Calculated properties

We ran DFT-r2SCAN on Ti2GaS (space group R3m) and found that its wavenumber of the lowest-lying optical phonon at the Brillouin zone centre (negative if imaginary) is 114.1 cm-1.
We ran DFT-r2SCAN on Rh2Ni3 (space group I4/mmm) and found that its wavenumber of the lowest-lying optical phonon at the Brillouin zone centre (negative if imaginary) is 103.0 cm-1.